DFT results

Crystal & Symmetry & Functional & N 2p PDOS per atom integrated over occupied states & Centre of gravity of the occupied N 2p states with respect to the top of the valence band [eV] \\
\hline
C$_{10}$H$_{13}$N$_{3}$O$_{6}$ & P1 & r²SCAN+rVV10 & 3.7 & -6.57 \\